1. 2×1-reconstructed Si(100) with both atoms of each dimer terminated by one H apiece, reaction Mo(CO)6 → Mo(CO)5* + CO, 1.18 nm² supercell: optB88-vdW//r2SCAN+rVV10 (remark: r2SCAN+rVV10 missed its lab check on barriers) reaction barrier from the adsorbed state 1.37 eV, E$_{TS}$ relative to the separated reactants 0.84 eV
2. (101) surface of α-cristobalite SiO$_{2}$ with a single-silanol density of 4.9 nm⁻², etch step (*O)3Ti(OH) + HF(g) → (*O)3TiF + H2O(g) (HF replacing OH; Ti in place of the reacting Si atom), 1.63 nm² surface cell: r2SCAN+rVV10 (remark: this method missed its lab check on barriers; a higher saddle may lie on the way; the saddle covers only a later part of the step) activation energy relative to the start of the reaction path 0.14 eV, TS energy relative to isolated reactants -0.97 eV, max(E$_{later}$ − E$_{earlier}$) over all pairs of states on the reaction pathway, desorption included 0.73 eV
3. amorphous HfO2 with 6.7 OH per nm², reaction [C6H5N]H* + Hf(NEtMe)4 → [C6H5N]Hf(NEtMe)3* + HNEtMe (Hf(NEtMe)4 = tetrakis(ethylmethylamido)hafnium) at a full inhibitor layer of aniline (bound by aniline + OH* → C6H6N* + H2O; 4.2 per nm²), less one molecule per cell,, 1.19 nm² cell: rev-vdW-DF2//r2SCAN+rVV10 (remark: not checked against measurements; crowded by its periodic images; one patch of a glass that a learned potential made) reaction barrier from the adsorbed state 1.07 eV